First-principles data

compound & symmetry & system & theory & remark & surface energy per unit area [J/m2] \\
\hline
(100) tetragonal LaTi$_{2}$Rh$_{2}$ surface & I4/mmm, tetragonal & d$_{slab}$ = 6.4 Å & r²SCAN+D3(BJ)-ATM+SOC & - & 1.90 \\
Ba6IrPt & R-3 & (11-20) surface, 11.4 Å film & MACE-MPA-0 (machine-learned potential) & - & 0.31 \\
Ga2V2O7 & C2/m & (110) surface, 14.6 Å film & r²SCAN+rVV10 & - & 0.94 \\
(11$\bar{2}$0) rhombohedral indium oxide surface & R$\bar{3}$, rhombohedral & d$_{slab}$ = 5.5 Å & r²SCAN+D3(BJ)-ATM & - & 1.39 \\
(100) tetragonal Mn$_{2}$FeNi surface & I$\bar{4}$m2, tetragonal & d$_{slab}$ = 7.0 Å & r²SCAN & doubtful & 1.60 \\
Fe2Co3Ni4 & C2/m & (001) surface, 10.5 Å film & r²SCAN & - & 2.49 \\
(100) tetragonal Pt$_{2}$ZnGa$_{2}$ surface & P4/mbm, tetragonal & d$_{slab}$ = 6.9 Å & PET-OMat-S (machine-learned potential) & - & 1.24 \\
(100) orthorhombic CaHOF surface & Pmn2$_{1}$, orthorhombic & d$_{slab}$ = 7.0 Å & r²SCAN+rVV10 & - & 0.93 \\
(10$\bar{1}$0) hexagonal Fe$_{6}$Ge$_{2}$P surface & P$\bar{6}$2m, hexagonal & d$_{slab}$ = 5.5 Å & r²SCAN & - & 1.60 \\
(001) orthorhombic Ca$_{6}$Pt$_{5}$Au surface & Immm, orthorhombic & d$_{slab}$ = 7.3 Å & MACE-MPA-0 (machine-learned potential) & - & 0.76 \\
(100) tetragonal ordered Hg$_{0.75}$Zn$_{0.25}$Te surface & I$\bar{4}$2m, tetragonal & d$_{slab}$ = 9.6 Å & GGA-PBEsol & - & 0.42 \\
(11$\bar{2}$0) rhombohedral Mg$_{2}$Cd$_{3}$S$_{3}$Te$_{2}$ surface & R3m, rhombohedral & d$_{slab}$ = 8.5 Å & WC & doubtful: it includes the strain energy of another functional's geometry & 0.37 \\
Ba2MgSn6 & P-3m1 & (11-20) surface, 6.9 Å film & r²SCAN+D3(BJ)-ATM & - & 0.65 \\
(11$\bar{2}$0) trigonal LaPt$_{2}$PdSi$_{2}$ surface & P$\bar{3}$m1, trigonal & d$_{slab}$ = 10.5 Å & PET-OMAD-S (machine-learned potential) & - & 1.48 \\
LiRuO3 & P21/m & (001) surface, 14.2 Å film & LDA & doubtful: it includes the strain energy of another functional's geometry & 1.12 \\
(010) monoclinic AgGaSTe surface & Cc, monoclinic & d$_{slab}$ = 4.2 Å & MACE-MPA-0 (machine-learned potential) & - & 0.19 \\
(10$\bar{1}$0) hexagonal barium oxide surface & P6$_{3}$/mmc, hexagonal & d$_{slab}$ = 3.9 Å & SevenNet-l3i5 (machine-learned potential) & - & 0.35 \\
(010) monoclinic LiAuS$_{2}$ surface & C2/m, monoclinic & d$_{slab}$ = 12.4 Å & SCAN & doubtful: it includes the strain energy of another functional's geometry & 1.12 \\
MnPt3Cu & Cmcm & (001) surface, 7.7 Å film & HSE & not the ground state; doubtful: it includes the strain energy of another functional's geometry & 1.85 \\
(11$\bar{2}$0) hexagonal ScPt$_{2}$Zn surface & P6$_{3}$/mmc, hexagonal & d$_{slab}$ = 10.6 Å & PET-OMAD-S (machine-learned potential) & - & 1.49 \\
(110) tetragonal Zr$_{2}$TiAu surface & P4/mmm, tetragonal & d$_{slab}$ = 6.6 Å & vdW-DF & doubtful: it includes the strain energy of another functional's geometry & 1.64 \\
AuCu & R-3m & (11-20) surface, 12.7 Å film & r²SCAN & - & 1.26 \\
(100) tetragonal BaMgAu$_{2}$Zn surface & I$\bar{4}$m2, tetragonal & d$_{slab}$ = 6.5 Å & PET-OMAD-S (machine-learned potential) & - & 0.74 \\
(100) tetragonal KCaAs surface & P4/nmm, tetragonal & d$_{slab}$ = 10.1 Å & r²SCAN & - & 0.51 \\